DFT results

- AuBaSi in P6_3/mmc: PET-OMat-S (machine-learned potential) (remark: without LO-TO splitting) highest-frequency Γ mode without LO–TO splitting 247 1/cm
- Hf4Si3Ge in Pmm2: r2SCAN (remark: without LO-TO splitting) highest-frequency Γ mode without LO–TO splitting 360 1/cm
- Sn3SbO4F3 in R3: r2SCAN (remark: without LO-TO splitting) highest-frequency Γ mode without LO–TO splitting 757 1/cm
- HfTiAl2 in P4/mmm, +4.5% shear strain between [001] and [110]: r2SCAN (remark: without LO-TO splitting) highest-frequency Γ mode without LO–TO splitting 329 1/cm
- Rb2CrCl4 in I4/mmm: PBEsol (remark: without LO-TO splitting) highest-frequency Γ mode without LO–TO splitting 271 1/cm
- SnGe6Si in P3m1, at p = 1 GPa: GFN1-xTB (tight binding) (remark: without LO-TO splitting) highest-frequency Γ mode without LO–TO splitting 319 1/cm
- Cu4AgTi in F-43m, strained +4.5% in shear between [001] and [110]: PBEsol (remark: without LO-TO splitting) highest-frequency Γ mode without LO–TO splitting 371 1/cm
- InCo3Mg2 in Cmmm: PET-OMat-S (machine-learned potential) (remark: without LO-TO splitting) highest-frequency Γ mode without LO–TO splitting 313 1/cm
- RbCsGe2F6 in Pm: HSE06 (remark: without LO-TO splitting) highest-frequency Γ mode without LO–TO splitting 563 1/cm
- NaCO3 in R-3c: r2SCAN (remark: without LO-TO splitting) highest-frequency Γ mode without LO–TO splitting 1447 1/cm
- Mg2Pb4S3Se3 in Cm: r2SCAN (remark: without LO-TO splitting) highest-frequency Γ mode without LO–TO splitting 260 1/cm
- SnIn2Te4 in R-3m: r2SCAN+rVV10 (remark: without LO-TO splitting) highest-frequency Γ mode without LO–TO splitting 156 1/cm
- AlTaZrC in P6_3mc: PBEsol (remark: without LO-TO splitting) highest-frequency Γ mode without LO–TO splitting 637 1/cm
- NiRuTa2 in P4/mmm: PET-OMat-S (machine-learned potential) (remark: without LO-TO splitting) highest-frequency Γ mode without LO–TO splitting 210 1/cm
- Li3HF2 in Immm: PBEsol (remark: without LO-TO splitting) highest-frequency Γ mode without LO–TO splitting 964 1/cm
- GaPtTa in F-43m: PBEsol (remark: without LO-TO splitting) highest-frequency Γ mode without LO–TO splitting 201 1/cm
- SrAl2O4 in Pnma, on the lattice of CaAl2O4: r2SCAN+D3(BJ) (remark: without LO-TO splitting) highest-frequency Γ mode without LO–TO splitting 831 1/cm
- Ruddlesden-Popper SnBa2O4: LDA (remark: without LO-TO splitting) highest-frequency Γ mode without LO–TO splitting 647 1/cm
- LiAu3Hf2 in P4mm: MACE-MPA-0 (machine-learned potential) (remark: without LO-TO splitting) highest-frequency Γ mode without LO–TO splitting 435 1/cm
- CoIrZrMg in F-43m, biaxial ε∥ = +3%, (110) plane: PBEsol (remark: without LO-TO splitting) highest-frequency Γ mode without LO–TO splitting 320 1/cm
- Ir4SrBaGe4 in Cmmm, cell parameters taken from SrCaIr4Ge4: PBEsol (remark: without LO-TO splitting) highest-frequency Γ mode without LO–TO splitting 272 1/cm
- SnBi2PbO6 in R3: MACE-MPA-0+D3(BJ) (machine-learned potential) (remark: without LO-TO splitting) highest-frequency Γ mode without LO–TO splitting 519 1/cm
- InPtZr in P-62m: HSEsol (remark: without LO-TO splitting) highest-frequency Γ mode without LO–TO splitting 218 1/cm
- Hf3S3Se2Te in P3m1, +1.5% biaxial strain in the (0001) plane: r2SCAN+D3(BJ) (remark: without LO-TO splitting) highest-frequency Γ mode without LO–TO splitting 308 1/cm